DFT results

CsNa2Bi (P-3m1), Te substituting for Bi, 1 in 8
functional: DFT-PBEsol
density of states within about 0.4 eV of the Fermi level: 0.186 states/eV per atom

D019 WCo3 (No. 194), Pb_{W}, 1 in 6
functional: r2SCAN+rVV10
density of states within about 0.4 eV of the Fermi level: 0.726 states/eV per atom
spin polarisation near the Fermi level: -24.00 %
net spin moment of the cell: 9.437 μB
largest spin moment on one atom: 0.764 μB

2H-tantalum disulfide, Gd_{Ta}, 12.5% Gd
functional: rVV10+SOC
density of states within about 0.4 eV of the Fermi level: 0.532 states/eV per atom
net spin moment of the cell: 6.986 μB
largest spin moment on one atom: 6.714 μB
largest orbital moment on one atom, in size: 0.016 μB

MgTi4InC2 (No. 187)
functional: DFT-PBEsol
density of states within about 0.4 eV of the Fermi level: 0.595 states/eV per atom

CoAu3Al6 (No. 156), Cu_{Au} (next to 7 Al), 1 in 12
functional: DFT-r2SCAN
density of states within about 0.4 eV of the Fermi level: 0.215 states/eV per atom

TaNi2Al2Ge (No. 139)
functional: optB88-vdW
density of states within about 0.4 eV of the Fermi level: 0.322 states/eV per atom

LaGe3 (No. 166)
functional: DFT (LDA)
density of states within about 0.4 eV of the Fermi level: 0.408 states/eV per atom

Zr2Ta4C5Si (Pm)
functional: vdW-DF3-opt2
density of states within about 0.4 eV of the Fermi level: 0.315 states/eV per atom